Calculated properties

ZrO₂ with the monoclinic P21/c crystal structure, in-plane cell vectors of the polar phase's (101) plane scaled by -2% biaxial strain, own orientation of lowest energy by HSE06 on r2SCAN+rVV10 geometries (remark: not checked against measurements; the monoclinic phase is strongly distorted) => highest filled level relative to the polar Pca21 film's (aligned at the anions) -0.17 eV, lowest empty level relative to the polar Pca21 film's (aligned at the anions) 0.23 eV
interstitial O near the interface of HfO2 on Ge(001), 1.1 Å into the Ge from interface 1, the upper (001) face of Ge against HfO2, bonded to 2 Ge at charge +2, bonded to 1 Ge + 1 Hf at charge -2, Fermi level at the VBM of Ge, against O2 molecules by HISS (remark: one site in one model; includes a wider rearrangement of the stack; not converged with the cell's size; not checked against measurements) => formation energy (charge +2) -3.90 eV, formation energy (charge +1) -3.01 eV, formation energy (charge 0) -2.68 eV
LaAlO₃ in non-crystalline form, reaction Al-O + CH3OH → Al-OCH3 + H-O of one molecule with one Al-O bond, at a single typical bond 1.81 Å long, where the attacked aluminum has 4 Al–O bonds and the leaving oxygen has 2 O–Al and 2 O–La bonds, the reacting one at 94°, 97° and 158° to the others by PBE0-D3(BJ) on r2SCAN+rVV10 geometries (remark: not checked against measurements; a learned potential made the glass; other bonds change too; the search is unsure in glasses with a metal) => energy of the molecule beside the bond before it reacts (relative to the free gas and the empty glass) 1.73 eV
α-cristobalite SiO2(101) with 4.9 single silanols per nm², reaction O-Ta(NMe2)4* + H2O2 → O-Ta(NMe2)3(OOH)* + HNMe2 (co-reactant's ligand exchange; following O-H* + Ta(NMe2)5 → O-Ta(NMe2)4* + HNMe2; the grafted Ta is bonded to one O of the surface), 1.63 nm² cell by r2SCAN+rVV10 => highest occupied level of the slab (after the step, with any gaseous product gone, relative to vacuum) -5.28 eV, lowest unoccupied level of the slab (after the step, with any gaseous product gone, relative to vacuum) -1.84 eV, change in the cell's outward dipole (after the step, with any gaseous product gone, from the surface before the step) 0.15 e Å
V(001)/P4mm-PbZr₀.₅Ti₀.₅O₃(001)/V(001) junction in short circuit, 16 cation planes thick, ending in (Zr,Ti)O2 below and PbO above, ordered alloy, bcc V strained to fit the film, single domain, polarized toward the top interface, planes counted from the interface that the polarization points away from by r2SCAN+rVV10 (remark: not checked against measurements; the electrode is strained by up to 5.3%) => out-of-plane polar cation-anion offset in cation plane 13 0.38 Å, out-of-plane polar cation-anion offset in cation plane 14 0.47 Å, out-of-plane polar cation-anion offset in cation plane 15 0.41 Å, out-of-plane polar cation-anion offset in cation plane 16 0.23 Å
amorphous In-Ga-Zn oxide (In:Ga:Zn = 2:1:1), In atom (bonded to 5 O; 2.94 Å from the defect) at interstitial H (charge -1; as a hydroxyl; nearest metals Zn at 2.4 Å, Zn at 2.4 Å, Ga at 2.8 Å, In at 2.9 Å and Ga at 3.0 Å) by r2SCAN (remark: not checked against measurements; a learned potential made the glass; it may ionize in a larger cell; metals trap two of the electrons, and in HSE06 such forms are almost never as stable as charge +1; without the cell's charged background, about 0.2 eV higher per unit of positive charge; with the core hole its sign may differ) => initial-state In 1s binding-energy shift (relative to its element's mean in the defect-free film) 0.08 eV, initial-state In 1s binding-energy shift (relative to the same atom without the defect) 0.08 eV
4H-SiC(0001) with every top-layer Si atom bearing a single F, etch step (*C)3SiF + F(g) → (*C)2SiF2 + *C• (F• breaking the Si-C back bond, from the Si side), 0.98 nm² supercell by HSE06-D3(BJ)//r2SCAN+rVV10 with a ωB97M-V cluster correction (remark: not checked against measurements; on the hexagonally stacked one of this polytype's two terraces) => adsorption energy before reaction (negative if bound) -0.04 eV, reaction energy (from the separated reactants to the product) -1.22 eV
the reaction SiH3SiH2SiH2* → SiH3SiH2* + SiH2* on Sc/Si-terminated ScSi(010) (axes c < a < b) by harmonic transition-state theory on optB88-vdW//rev-vdW-DF2 (remark: the same calculation in rev-vdW-DF2 missed its lab check on barriers; an adsorbate has partly split) => log10 of the forward rate constant in s⁻¹ (200 °C) 6.5, log10 of the forward rate constant in s⁻¹ (300 °C) 7.7, log10 of the forward rate constant in s⁻¹ (400 °C) 8.5
atomic S on the ferromagnetically ordered Ni(100) surface, S at 1.8 at./nm², strongest binding site by rev-vdW-DF2 => height of S above the clean surface's top atoms 1.34 Å, distance from S to the nearest Ni 2.19 Å, Bader charge of S -0.45 e, change in the slab's magnetic moment -1.2 μB
(001)-oriented polar orthorhombic Hf₀.₅Zr₀.₅O₂ (space group Pca2_1) between short-circuited oxygen-terminated RuO₂(100) electrodes, 8 cation planes thick, ordered alloy, rutile RuO2 strained to fit the film, abrupt single-domain model, polarization counted from cubic fluorite, with 1/2 O removed for each outermost cation at its top interface, polarized away from the top interface by PBEsol with a finer k-mesh on r2SCAN+rVV10 geometries (remark: not checked against measurements; an energy is sensitive to spin; the reference film became distorted at an interface; includes any change in the interface's reconstruction) => energy change from the stoichiometric interface (relative to O2 at 0 K, uncorrected) 2.28 eV per O removed
β-Ga₂O₃, Si(Ga)–Li(Ga) pair, charge +1, at a 4-fold site of Ga, C1 symmetry, local vibrational mode: the 2nd highest of 3, mainly a stretch of O-Si by r2SCAN (remark: its lab check passed, but had no case like this; may lie within the host's longitudinal optical band) => isotope shift of the harmonic wavenumber (³⁰Si in place of ²⁸Si at the defect's Si) -8.7 cm-1, isotope shift of the harmonic wavenumber (¹⁸O in place of ¹⁶O at an O 1.66 Å from the defect's Si) -16.7 cm-1
hafnon (HfSiO₄), Sn(Hf) center, charge -1, spin 1/2, about D2d symmetry, nucleus: Hf with 8 O at 2.08 to 2.27 Å, 6.59 Å from the atom with the most spin, mean of 4 alike by HSE06 (remark: this charge is never the stable one; the isotropic part lacks core polarization) => isotropic ¹⁷⁷Hf hyperfine coupling a 2.90 MHz, axial ¹⁷⁷Hf hyperfine coupling b (A∥ = a + 2b) 0.16 MHz
Ta interstitial in a-In₂O₃, charge state +5, ground-state site in each structural model, averaged over models by r2SCAN (remark: this method missed its lab check; a learned potential made the glass) => distance from Ta to its nearest atom 1.86 Å
amorphous In-Ga mixed oxide with a molar In-to-Ga ratio of 1:5, Ga atom (bonded to 4 O; 3.80 Å from the defect) at an O vacancy (charge +2; the missing O was bonded to 1 In and 2 Ga; nearest metals Ga at 2.1 Å, Ga at 2.3 Å, In at 2.4 Å, Ga at 3.1 Å and Ga at 3.2 Å) by HSE06 on r2SCAN geometries (remark: such values missed their lab check; a learned potential made the glass; includes a lasting rearrangement of the glass) => quadrupole coupling C_Q of ⁷¹Ga -24.2 MHz
amorphous InGaZnO_x (In/Ga/Zn molar ratio 3/2/1), O atom (neighbours In at 2.16 Å (which has 5 O), In at 2.17 Å (6 O), In at 2.28 Å (4 O), In at 2.59 Å (5 O); 3.4 Å from the defect) at an O vacancy (charge 0; the missing O was bonded to 2 In and 2 Ga; nearest metals In at 2.1 Å, In at 2.1 Å, Ga at 2.1 Å, Ga at 2.4 Å and In at 3.5 Å), broadened by 1 eV, energy scale aligned to the experimental peak of ZnO by r2SCAN with a full core hole (remark: such values missed their lab check; a learned potential made the glass) => onset of the O K-edge absorption (where the cross-section reaches 0.25 Mb) 530.29 eV, centroid of the O K-edge absorption (over 528 to 548 eV) 537.82 eV, peak energy of the O K-edge absorption (1st of 3 peaks) 533.0 eV, peak energy of the O K-edge absorption (2nd of 3 peaks) 537.2 eV, peak energy of the O K-edge absorption (3rd of 3 peaks) 543.6 eV
wurtzite GaN (P63mc), Ru on Ga's site, charge 0, spin 1/2, about Cs symmetry, nucleus: Ga with 4 N at 1.91 to 1.95 Å, 3.25 Å from the atom with the most spin, mean of 2 alike by HSE06 => quadrupole coupling eQVzz/h of ⁶⁹Ga -5.00 MHz, field-gradient asymmetry η 0.43, net spin on the atom (in its Voronoi cell) 0.013 electrons, net s spin on the atom (in its PAW sphere) 0.001 electrons, net p spin on the atom (in its PAW sphere) 0.002 electrons, net d spin on the atom (in its PAW sphere) 0.005 electrons
HfZrO₄ (Pc), Hᵢ–Ta(Hf) pair, spin magnetic moments of 1 and 0 μB in charge states -1 and -2, respectively, metastable in charge state -2 by HSE06 (remark: a lower electronic state was found; the host also self-traps holes; such energies were too low in their lab check) => vertical emission energy if radiative (hole capture at charge -2) 3.88 eV
MgZnO2 (Pmc21), C on O's site, an ordered alloy, on the 2a site with 2 Mg + 2 Zn neighbours at a mean 1.98 Å, with the pure elements as reservoirs by HSE06 (remark: not checked against measurements) => formation energy with Fermi level in mid gap 7.87 eV, most stable charge with Fermi level in mid gap 2 e, formation energy with Fermi level at valence band top (charge +4) 0.64 eV, formation energy with Fermi level at valence band top (charge +3) 2.25 eV, formation energy with Fermi level at valence band top (charge +2) 4.00 eV, formation energy with Fermi level at valence band top (charge 0) 8.49 eV
bare Ge(100) p(2×2) surface with tilted dimers, surface Ge atom (bonded to 3 Ge, and to Si of the adsorbate; 0.4 Å below the adsorbate-free surface's top heavy atom) beside the adsorbed product of the step SiH3(NiPr2) → SiH3* + NiPr2*, surface concentration Γ = 0.78 nm⁻² by HSE06 ΔSCF on r2SCAN+rVV10 geometries (remark: its lab check passed, but had no case like this; a 3p hole stands in for the 3d one; the product may have lower forms) => core-level Ge 3d5/2 binding energy (from the vacuum level of the adsorbate-free surface, calibrated to one measured line) 33.70 eV, core-level Ge 3d5/2 binding-energy shift (relative to the substrate's own line) -0.12 eV
Si (Fd-3m), (111) cleavage through a layer of substitutional P on Si sites, 3.9 P atoms/nm² (1 per 2 primitive surface cells), charge-neutral supercell, cleaved between atomic layers 2.36 Å apart by r2SCAN (remark: not checked against measurements) => change in the rigid work of separation per P atom (from the pure crystal's) -1.58 eV, peak traction (in rigid separation) 17.4 GPa, relative change in the peak traction (from the pure crystal's) -21.8 %
an extra La atom in amorphous Ni60Nb40, relaxed from the largest voids, mean over sites by RPBE on r2SCAN geometries (remark: not checked against measurements; a learned potential made the glass) => solution energy (against bulk La) 1.75 eV
C₂H₅ adsorbed on Ru(0001) precovered with 1.3 dmpd per nm², 1.59 nm² cell, dmpd: 2,4-dimethylpentadienyl by optB88-vdW//rev-vdW-DF2 (remark: the same calculation in rev-vdW-DF2 missed its lab check on clean surfaces) => formation energy (against CH4(g) and H2(g)) 0.98 eV
amorphous In-Ga oxide (In:Ga = 1:2), O atom (bonded to 2 In and 1 Ga; 2.83 Å from the defect) at an O vacancy (charge 0; the missing O was bonded to 3 Ga; nearest metals Ga at 1.5 Å, Ga at 1.6 Å, Ga at 2.6 Å, In at 3.1 Å and Ga at 3.4 Å) by LAK on r2SCAN geometries (remark: such values missed their lab check; a learned potential made the glass) => quadrupole coupling C_Q of ¹⁷O 5.20 MHz
the reactant complex of the gas-phase abstraction Al(C2H5)3 + CF3 → Al(C2H4)(C2H5)2 + CHF3, doublet by ωB97M-V//ωB97X-D3(BJ) (remark: not checked against measurements) => enthalpy at 298 K relative to the separated reactants -11.5 kJ/mol